Relaxed structures from a DFT study of (2,4-dimethylpentadienyl)(ethylcyclopentadienyl)ruthenium adsorbed on Si(100)-(2×1), with one H on each dimer atom

They can include metastable forms and reference structures, such as a clean host or a free molecule. Learned potentials proposed many of the starting structures, and made any amorphous part.

A slab (C14H44RuSi56), relaxed in r2SCAN+rVV10 with the first 32 atoms held:
115
Lattice="10.8715 0 0 0 10.8715 0 0 0 34" pbc="T T F"
H 0.806 0.806 5.006
H 6.239 0.804 5
H 1.912 1.912 5.006
H 7.35 1.914 5
H 3.524 3.524 5.006
H 8.957 3.522 5
H 4.63 4.63 5.006
H 10.068 4.632 5
H 0.804 6.239 5
H 6.242 6.242 5.006
H 7.348 7.348 5.006
H 1.914 7.35 5
H 3.522 8.957 5
H 8.959 8.959 5.006
H 4.632 10.068 5
H 10.066 10.066 5.006
Si 0 0 5.928
Si 5.436 0 5.928
Si 2.718 2.718 5.928
Si 8.154 2.718 5.928
Si 0 5.436 5.928
Si 5.436 5.436 5.928
Si 2.718 8.154 5.928
Si 8.154 8.154 5.928
Si 4.077 1.359 7.287
Si 9.513 1.359 7.287
Si 1.359 4.077 7.287
Si 6.795 4.077 7.287
Si 4.077 6.795 7.287
Si 9.513 6.795 7.287
Si 1.359 9.513 7.287
Si 6.795 9.513 7.287
Si 8.131 0.022 8.645
Si 5.46 2.692 8.642
Si 10.849 2.741 8.644
Si 8.178 5.413 8.644
Si 2.694 5.458 8.644
Si 0.022 8.131 8.643
Si 5.413 8.178 8.644
Si 2.743 10.849 8.644
Si 1.362 1.359 9.918
Si 4.075 4.071 9.913
Si 6.798 6.798 9.918
Si 9.514 9.512 9.919
Si 6.794 1.357 10.086
Si 9.512 4.077 10.084
Si 1.357 6.795 10.083
Si 4.08 9.516 10.086
Si 0.004 0 11.231
Si 2.72 2.715 11.238
Si 5.437 5.43 11.22
Si 8.157 8.155 11.239
Si 5.438 0 11.495
Si 8.155 2.715 11.484
Si 10.87 5.436 11.486
Si 2.715 8.158 11.478
Si 9.591 1.279 12.722
Si 3.999 1.435 12.738
Si 1.433 4 12.725
Si 6.716 4.151 12.717
Si 4.149 6.714 12.701
Si 9.438 6.872 12.732
Si 6.881 9.439 12.738
Si 1.285 9.591 12.726
Si 0.504 2.211 13.945
Si 4.923 3.237 13.941
Si 3.222 4.937 13.935
Si 7.644 5.935 13.94
Si 5.936 7.633 13.921
Si 10.372 8.661 13.95
Si 2.207 0.508 13.955
Si 8.675 10.37 13.961
H 0.121 2.589 15.338
H 5.293 2.885 15.342
H 2.853 5.326 15.329
H 8.011 5.551 15.336
H 5.527 7.987 15.309
H 10.765 8.28 15.34
H 2.574 0.131 15.352
H 8.322 10.759 15.358
H 5.841 10.522 15.453
H 7.705 8.065 16.314
C 5.542 10.711 16.473
H 4.151 9.012 16.914
H 6.667 1.699 16.974
H 6.018 6.649 17.192
C 5.983 0.922 17.278
C 7.981 8.469 17.286
H 9.021 8.761 17.34
C 4.663 9.902 17.253
C 6.427 6.668 18.203
Ru 6.664 9.925 18.22
H 7.012 5.751 18.331
C 7.309 7.872 18.394
H 9.416 10.123 18.474
H 1.8 10.267 18.471
C 5.37 0.785 18.566
C 4.549 10.482 18.556
H 5.6 6.646 18.915
C 8.581 10.535 19.023
H 8.713 0.713 19.275
H 2.22 0.814 19.427
H 5.488 1.462 19.4
C 2.207 10.594 19.43
C 3.618 10.034 19.636
C 7.349 8.474 19.688
H 3.58 8.941 19.652
C 7.867 9.77 19.995
H 1.529 10.261 20.217
H 6.729 8.012 20.452
H 4.007 10.352 20.607
H 7.411 0.584 21.241
C 7.501 10.372 21.325
H 6.563 9.973 21.713
H 8.287 10.168 22.059
